Calculated properties

compound; symmetry; case; theory; remark; transverse acoustic velocity v_T in polycrystalline form [km s⁻¹]; Debye temperature (elastic) [K]
MnMg3N2O; No. 123; -; GGA-PBEsol; -; 4.995; 744.4
In2Fe5Cr; No. 139; -; GGA-PBEsol; -; 2.555; 360.2
KHI2; No. 166; -; HSE06 hybrid DFT; doubtful; 0.697; 65.15
ordered Mg0.5Zn1.5CuO3; No. 157; -; GGA-PBEsol; -; 2.287; 340.3
Pd6TaSc; No. 65; -; PET-OMat-S (machine-learned potential); -; 2.744; 363.3
Ru2V3; No. 12; -; GGA-PBEsol; -; 3.687; 521.1
ordered TaW0.25Mo0.75; No. 69; -; MACE-MPA-0 (machine-learned potential); -; 2.350; 307.0
Zn2SnGeAs4; Aem2; -; PET-OMat-S (machine-learned potential); -; 2.395; 271.0
Al2Rh3IrW2; No. 63; -; PET-OMAD-S (machine-learned potential); -; 3.129; 431.6
CuCo9WTi; No. 160; -; GGA-PBEsol; -; 3.150; 471.0
MnZn3O4; No. 47; -; r2SCAN meta-GGA; -; 3.234; 501.5
ZnCdMgSe2S; No. 1; P1 order with 56% unlike pairs; SevenNet-l3i5 (machine-learned potential); -; 1.983; 225.6